First-principles data

| compound | symmetry | system | method | remark | result |
|---|---|---|---|---|---|
| Co2CuNiP2 | P-4m2 | - | PET-OMat-S (machine-learned potential) | - | volume 11 Å³ per atom |
| Be<sub>4</sub>CdZn<sub>3</sub>Te<sub>8</sub> | P3m1 | neutral vacancy on the Te sublattice (site 6 of 8), 48 atoms per supercell, pure elements as reference | PBEsol+D3(BJ) | doubtful: it includes the strain energy of another functional's geometry | formation energy 1.9 eV |
| BaMgAl2Si | Imm2 | neutral Al vacancy (4-fold site), 25-atom cell | DFT-r2SCAN | - | average outward relaxation of the first-neighbor shell around the defect 0.165 Å; maximum atomic displacement in the host lattice 0.236 Å |
| Co6AlGe | P4/mmm | neutral Co vacancy (site 3 of 3), 32-atom cell, from the pure elements | DFT-r2SCAN | doubtful: it includes the strain energy of another functional's geometry | formation energy 0.9 eV |
| stannite Cu<sub>2</sub>HgSiTe<sub>4</sub> | I-42m | (100) face, 9.1 Å thick | DFT-r2SCAN | - | electron affinity 4.8 eV |
| Ba2Bi2Se5 | P-3m1 | neutral Ba vacancy, 36-atom cell, from the pure elements | DFT-r2SCAN | doubtful: it includes the strain energy of another functional's geometry | formation energy 6.1 eV |
| MoAl<sub>4</sub> | Cm | Ga-for-Al substitution (site 6 of 7), substitution level 1/24 | DFT-r2SCAN | - | cell length a 5.242 Å; unit-cell parameter b 17.71 Å; unit cell dimension c 5.200 Å; average of the 12 shortest interatomic distances from the doping site 2.853 Å; ΔV/V (per-atom volumes) 0.138 % |
| Hf<sub>2</sub>TiCrN<sub>4</sub> | I-4m2 | (100) face, 10.9 Å thick | DFT-HSE06 | doubtful: this k-mesh is coarse for a metal | E<sub>vac</sub> − E<sub>F</sub> 2.5 eV |